According to a search for surface states (r2SCAN), calcite-type InBO3 in R-3c, no. 167 has a calculated portion of the bandgap spanned by surface states of 0.71 eV, a calculated energy by which filled surface states extend into the bandgap of 0.55 eV and a calculated extent of unoccupied surface states into the band gap of 0.16 eV.
According to a search for surface states (r2SCAN+rVV10), MgCdBe2Te4 in Pc, no. 7 (remark: may differ on a face or cut of like energy) has a calculated portion of the bandgap spanned by surface states of 0.15 eV, a calculated energy by which filled surface states extend into the bandgap of 0.00 eV and a calculated extent of unoccupied surface states into the band gap of 0.15 eV.
According to a search for surface states (r2SCAN), YAsO4 in P21/c, no. 14 has a calculated portion of the bandgap spanned by surface states of 0.30 eV, a calculated energy by which filled surface states extend into the bandgap of 0.30 eV and a calculated extent of unoccupied surface states into the band gap of 0.00 eV.
According to a search for surface states (r2SCAN), Mg23ZnSb4As4N8 in Amm2, no. 38 (face: (0 1 0)) has a calculated portion of the bandgap spanned by surface states of 0.11 eV, a calculated energy by which filled surface states extend into the bandgap of 0.00 eV and a calculated extent of unoccupied surface states into the band gap of 0.11 eV.
According to a search for surface states (r2SCAN+rVV10), Al3SbTe3 in C2221 has a calculated portion of the bandgap spanned by surface states of 0.34 eV, a calculated energy by which filled surface states extend into the bandgap of 0.00 eV and a calculated extent of unoccupied surface states into the band gap of 0.34 eV.
According to a search for surface states (r2SCAN), In4(P2O7)3 in C2, no. 5 has a calculated portion of the bandgap spanned by surface states of 2.12 eV, a calculated energy by which filled surface states extend into the bandgap of 1.42 eV and a calculated extent of unoccupied surface states into the band gap of 0.70 eV.
At the a search for surface states (r2SCAN) level, 3C-SiC in F-43m, no. 216 shows a calculated portion of the bandgap spanned by surface states of 1.10 eV, a calculated energy by which filled surface states extend into the bandgap of 0.54 eV and a calculated extent of unoccupied surface states into the band gap of 0.57 eV.
At the a search for surface states (r2SCAN+rVV10) level, CdBeTe2 in Pna21, no. 33 (remark: may differ on a face or cut of like energy) shows a calculated portion of the bandgap spanned by surface states of 0.00 eV, a calculated energy by which filled surface states extend into the bandgap of 0.00 eV and a calculated extent of unoccupied surface states into the band gap of 0.00 eV.